Simulation summary

Crystal & Case & Functional & Remark & Mean bond distance to the cations for 3-coordinate OH on the positively polarised face [angstrom] & Mean Bader charge on OH bonded to 3 cations at the positive polar face [e] \\
\hline
unsupported (011) nanosheet comprising 8 cationic layers of orthorhombic Pca21-ZrO$_{2}$ & polar axis along c, 3 H$_{2}$O adsorbed on each surface and 1 H⁺ transferred from the positive to the negative surface per 38 Å² cell & r²SCAN+rVV10 & not checked against measurements & 2.28 & -0.70 \\